First-principles data

- Mo(110) (clean) vs. a-Ta₂O₅ (4.7 OH nm⁻²), initial uptake of MoO2Cl2 after the inhibitor 3-hexyne (100 Pa; a layer with a one-molecule gap in each cell wherever it stays), precursor at 10 Pa: transition-state theory on rev-vdW-DF2//r2SCAN+rVV10 (no better than guessing on published processes) (remark: this method missed its lab check on sticking probabilities; first steps on ideal surfaces, not a film's selectivity; one patch of a glass that a learned potential made; the slab has a lower form; this approach missed its lab check on selectivity; uptake on Mo(110) may be too high; uptake on Ta2O5 may be too high) decadic logarithm of the uptake rate ratio r(Mo(110))/r(Ta₂O₅) at 250 °C 0.0, decadic logarithm of the uptake rate ratio r(Mo(110))/r(Ta₂O₅) at 400 °C 0.0, decadic logarithm of the uptake rate ratio r(Mo(110))/r(Ta₂O₅) at 550 °C 0.3